Within GGA-PBEsol, monoclinic SnGe2SiO8 (space group Pm, No. 6) (-1.5% uniaxial strain along [010]) is found to have a theoretical energy gap of 1.84 eV.